Ti2Ni5Pd (I4/mmm) by EAM (force field) -> bulk modulus 125 GPa
Ba3Ag2Zn4 (C2/m) by PET-OMAD-S (machine-learned potential) -> bulk modulus 34 GPa